First-principles data

| Crystal | Space group | Case | Theory | Remark | Result | experiment |
|---|---|---|---|---|---|---|
| scheelite-type CaMoO4 | I41/a | +2.25% shear strain between [110] and [001] | PET-OMat-S (machine-learned potential) | - | energy difference ΔE with respect to the unstrained lattice 0.594 meV atom⁻¹; shearing stress (τ) 0.643 GPa | - |
| AlSCl | P2₁/m | - | r2SCAN+D3(BJ) | - | bulk modulus B 16 GPa | - |
| In₃As₂Sb | Immm | +3% (001) biaxial strain, out-of-plane dimension fixed | r2SCAN | - | average nearest-neighbour interatomic distance 2.869 Å; minimum first-shell distance around As 2.814 Å; maximum distance from As to its first-shell neighbors 3.021 Å | - |
| Hf₃S₅Te | P31m | - | PET-MAD-S 1.6+D3(BJ) (machine-learned potential) | - | formation enthalpy -1.75 eV per atom | - |
| LiVTe₂ | P-3m1 | - | SevenNet-l3i5 (machine-learned potential) | - | formation enthalpy -0.45 eV per atom | - |
| Hf₂Pt₃ | Cmcm | - | PET-MAD-S 1.6 (machine-learned potential) | - | GH 58.39 GPa; aggregate Young's modulus Y (VRH) 155.7 GPa; isotropic Poisson ratio (VRH) 0.333; aggregate compressional wave velocity VP 3.620 km/s; aggregate shear-wave velocity VS 1.811 km/s; elastic Debye temperature θD 232.6 K | - |
| YCo₃Ni₂ | P6/mmm | 120° spin configuration | SOGGA | - | net magnetization 0.00 μ_B/atom | - |
| C2GeSi | R3m | - | mBEEF | - | density of electronic states g(E) within roughly 0.2 eV on either side of the Fermi level 0.219 states/eV per atom | - |
| D022 VPt3 | I4/mmm | +2.4% biaxial strain in the (001) plane | r2SCAN | - | density of electronic states g(E) within roughly 0.2 eV on either side of the Fermi level 0.855 states/eV per atom; mean Fermi velocity ⟨vF⟩ 3.467 10⁵ m/s; near-EF spin polarization 51.10 %; largest on-site spin moment 1.382 Bohr magnetons | unstrained VPt3 (phase not stated): ordered moment 1 μB (for V, 1.7 K, atomically ordered) |
| In₂Al₅As₄Sb₃ | R3m | - | HSE06 | - | calculated smallest direct gap 0.311 eV | - |
| LaFeO₃ | Imma | - | PBEsol+U | - | net magnetization 0.00 μ_B/atom | LaFeO3 (orthorhombic perovskite, Pnma): saturation moment per atom 0.0088 μB (single crystal, in a saturating field, weak ferromagnetic moment of canted antiferromagnet) |
| Ag₂HgSiSe₄ | I-42m | - | HSE06 | doubtful: it includes the strain energy of another functional's geometry | formation enthalpy -0.36 eV per atom | - |
| Pb3SiO5 | I4/mcm | - | MACE-MPA-0 (machine-learned potential) | - | cell volume per atom 15.5 Å³/atom | - |
| NiSi | Pmmn | shear strain of +2.4% between the [100] and [001] directions | PBEsol | - | density of electronic states g(E) within roughly 0.2 eV on either side of the Fermi level 0.280 states/eV per atom; mean Fermi velocity ⟨vF⟩ 5.894 10⁵ m/s; energy difference ΔE with respect to the unstrained lattice 2.421 meV atom⁻¹; shearing stress (τ) 2.860 GPa | - |
| Cu₄Zn₂SnGeSe₈ | C2 | pressurized to 1.5 GPa | HSE06 | doubtful: the cell may not be fully relaxed | cell volume per atom 22.2 Å³/atom | - |
| Ga₄Se₃S | P6₃mc | [1-100] axis strained uniaxially by +2.4% | rev-vdW-DF2 | - | reciprocal of the direction-averaged inverse hole effective mass 0.218 m_0; energy difference ΔE with respect to the unstrained lattice 3.424 meV atom⁻¹; uniaxial tensile stress (negative in compression) 1.997 GPa | - |
| ScMnGe | Pnma | - | AM05 | doubtful: it includes the strain energy of another functional's geometry | formation enthalpy -0.56 eV per atom | - |
| ZrVS₃Se | Pm | uniaxially strained by +1.5% along [010], zero transverse strain | HISS | doubtful: the cells may be in different spin or electronic states, so their differences needn't come from the stated change | net magnetization 0.17 μ_B/atom | - |
| Ag2VCl5Br | I4mm | - | PET-OMat-S (machine-learned potential) | - | softest optical mode frequency at q = 0 (negative if unstable) -84.17 cm⁻¹ | - |
| CClN | Pmmn | pressurized to 3 GPa | r2SCAN+D3(BJ) | - | electron effective mass m* 0.77 m_0 | - |
| Sc₄PdCu₂Ga | R-3m | (11-20) biaxial strain, ε = +1% | r2SCAN | - | cell parameter along the c axis 23.03 Å; mass density 5.590 g/cm3; average nearest-neighbour interatomic distance 2.820 Å; minimum first-shell distance around Cu 2.808 Å; maximum distance from Cu to its first-shell neighbors 3.344 Å; strain perpendicular to the (11-20) plane -0.825 % | - |
| MgPbSSe | P-6m2 | (0001) biaxial strain, ε = +0.8% | HSE06@PBE | - | calculated smallest direct gap 1.394 eV | - |
| TiTa2VS8 | P2/m | - | r2SCAN+D3(BJ) | - | mass density 5.202 g/cm3; average nearest-neighbour interatomic distance 2.424 Å; length of lattice vector a 5.860 Å; cell length b 3.371 Å; cell parameter along the c axis 11.59 Å; cell angle beta (conventional cell) 90.09 degrees | - |
| TiPdGe | Pnma | [001] axis strained uniaxially by +0.5% | BEEF-vdW | doubtful: the average over energy may be far from the value at the Fermi level itself, and can even change the other way | density of electronic states g(E) within roughly 0.4 eV on either side of the Fermi level 0.505 states/eV per atom | - |